{"formula": "ordered CdS0.5Se0.25Te0.25", "sg": "#121", "xc": "rSCAN", "remark": "doubtful: it includes the strain energy of another functional's geometry", "ΔH_f [eV atom⁻¹]": -0.70}